amorphous Al62Hf24Sc14 oxide was studied in r²SCAN+rVV10 (remark: a learned potential made the glass), where its electronic dielectric constant equals 3.45 and its static dielectric constant equals 13.3. H on O's site in amorphous HfAl2O5 (mean over sites) was studied in hybrid DFT (HSE06) (remark: this method missed its lab check; a learned potential made the glass; only 3 of 6 sites gave a value), where its vertical level above valence band (charge 0 to +1) equals 3.33 eV and its vertical level below conduction band (charge 0 to +1) equals 2.42 eV. Within r²SCAN+rVV10, amorphous Al78Hf16Ta6 oxide (remark: a learned potential made the glass; this method failed its lab check; its conductivities tend to be low) is found to have a Allen-Feldman thermal conductivity at 300 K of 1.14 W/(m K) and a thermal diffusivity at 300 K of 0.450 mm²/s. amorphous Si89B11 at 2.267 g/cm³ was studied in r²SCAN+rVV10 (remark: a learned potential made the glass), where its harmonic heat capacity (500 K) equals 0.870 J/(g K) and its harmonic heat capacity (600 K) equals 0.893 J/(g K). antimony-selenium glass (40 at.% Sb and 60 at.% Se) was studied in r²SCAN+rVV10 (remark: a learned potential made the glass), where its harmonic heat capacity (100 K) equals 0.200 J/(g K), its harmonic heat capacity (150 K) equals 0.229 J/(g K), its harmonic heat capacity (200 K) equals 0.241 J/(g K), its harmonic heat capacity (250 K) equals 0.247 J/(g K), its harmonic heat capacity (300 K) equals 0.251 J/(g K) and its harmonic heat capacity (400 K) equals 0.255 J/(g K). Within r²SCAN+rVV10, Se0.73Sn0.15Ge0.12 glass (remark: a learned potential made the glass) is found to have a harmonic heat capacity (100 K) of 0.210 J/(g K), a harmonic heat capacity (150 K) of 0.248 J/(g K), a harmonic heat capacity (200 K) of 0.266 J/(g K), a harmonic heat capacity (250 K) of 0.276 J/(g K), a harmonic heat capacity (300 K) of 0.282 J/(g K) and a harmonic heat capacity (400 K) of 0.288 J/(g K). amorphous Sn69Zn12Ga10Al9 oxide was studied in r²SCAN with HSE06's shift (remark: a learned potential made the glass), where its refractive index at 633 nm equals 2.027. ZnMgOx glass (Zn:Mg = 76:24) was studied in r²SCAN+rVV10 (remark: a learned potential made the glass), where its harmonic heat capacity (500 K) equals 0.636 J/(g K) and its harmonic heat capacity (600 K) equals 0.654 J/(g K). Within r²SCAN with HSE06's shift, Ge0.54Nb0.46O2.23 glass (remark: a learned potential made the glass) is found to have a calculated Tauc gap of 4.574 eV and a refractive index at 633 nm of 1.808. F_i in tin-oxygen glass (33.3 at.% Sn and 66.7 at.% O) (mean over sites, Fermi level at the valence band's top, against F2 molecules) was studied in DFT (r2SCAN) (remark: the same calculation in HSE06 failed its lab check; a learned potential made the glass), where its formation energy (charge 0) equals -0.97 eV and its formation energy (charge -1) equals -0.60 eV. Within r²SCAN+rVV10, Hf0.46Zr0.29Ba0.25O1.75 glass (remark: a learned potential made the glass) is found to have a density of 6.89 g/cm³. P on O's site in amorphous HfO2 (mean over sites) was studied in hybrid DFT (HSE06) (remark: this method failed its lab check; a learned potential made the glass), where its transition level above valence band (+1/0) equals 4.07 eV, its transition level below conduction band (+1/0) equals 1.54 eV, its transition level above valence band (0/-1) equals 2.98 eV, its transition level below conduction band (0/-1) equals 2.64 eV, its transition level above valence band (+1/-1) equals 3.53 eV and its transition level below conduction band (+1/-1) equals 2.09 eV. Within r²SCAN+rVV10, Si0.83Zn0.17Ox glass (remark: a learned potential made the glass; the cells have voids) is found to have a Cahill-Pohl minimum thermal conductivity at 300 K of 0.96 W/(m K), a Cahill-Pohl minimum thermal conductivity at high temperature of 1.1 W/(m K), a longitudinal speed of sound of 5.30 km/s and a transverse speed of sound of 3.17 km/s. SnSiOx glass (Sn:Si = 79:21) was studied in r²SCAN+rVV10 (remark: a learned potential made the glass), where its mean Born charge (O) equals -1.98 e, its mean Born charge (Si) equals 3.43 e and its mean Born charge (Sn) equals 4.11 e. amorphous As39Se55S6 was studied in r²SCAN+rVV10 (remark: a learned potential made the glass), where its electronic dielectric constant equals 8.25 and its static dielectric constant equals 12.1. Ba0.36Al0.35Hf0.29O1.47 glass was studied in r²SCAN+rVV10 (remark: a learned potential made the glass), where its mean Born charge (Al) equals 2.62 e, its mean Born charge (Ba) equals 2.68 e, its mean Born charge (Hf) equals 4.32 e and its mean Born charge (O) equals -2.14 e. Se0.56Ge0.22Sb0.22 glass was studied in r²SCAN+rVV10 (remark: a learned potential made the glass), where its electronic dielectric constant equals 10.7 and its static dielectric constant equals 24.6. Al0.71Na0.29O1.21 glass was studied in r²SCAN+rVV10 (remark: a learned potential made the glass; this method failed its lab check; its conductivities tend to be low), where its Allen-Feldman thermal conductivity (600 K) equals 1.35 W/(m K). Within r²SCAN with HSE06's shift, As0.46Se0.19Te0.19S0.16 glass (remark: a learned potential made the glass) is found to have a refractive index at 1550 nm of 3.121. aluminum yttrium silicon oxynitride glass (Al0.57Y0.23Si0.2O1.371N0.152) was studied in r²SCAN with HSE06's shift (remark: a learned potential made the glass), where its calculated Tauc gap equals 5.361 eV and its refractive index at 633 nm equals 1.766. amorphous N28Ti28Mg23Cu21 was studied in DFT (r2SCAN) (remark: a learned potential made the glass; the alloy has partly unmixed; some cells are partly ordered), where its harmonic heat capacity (500 K) equals 0.639 J/(g K) and its harmonic heat capacity (600 K) equals 0.653 J/(g K). Within r²SCAN+rVV10, indium zinc tin oxide glass (Zn/(In+Zn+Sn) = 0.36, Sn/(In+Zn+Sn) = 0.19) (remark: a learned potential made the glass) is found to have an electronic dielectric constant of 4.41 and a static dielectric constant of 15.6. Within hybrid DFT (HSE06), Os_Si in silicon-nitrogen-oxygen glass (36.4 at.% Si, 18.2 at.% N and 45.5 at.% O) (remark: this method missed its lab check in oxides; a learned potential made the glass; HSE06 spreads holes too much in silica) is found to have a standard deviation over sites of the vertical level above valence band (charge +2 to +1) of 0.48 eV, a standard deviation over sites of the vertical level above valence band (charge +1 to 0) of 0.37 eV, a standard deviation over sites of the vertical level above valence band (charge 0 to +1) of 0.34 eV, a standard deviation over sites of the vertical level above valence band (charge 0 to -1) of 0.62 eV, a standard deviation over sites of the vertical level above valence band (charge -1 to 0) of 0.32 eV and a standard deviation over sites of the vertical level above valence band (charge -2 to -1) of 0.81 eV. Within r²SCAN with HSE06's shift, Zr0.43Ti0.24Sc0.19Hf0.14O1.9 glass (remark: a learned potential made the glass) is found to have a calculated Tauc gap of 4.411 eV and a refractive index at 633 nm of 2.206.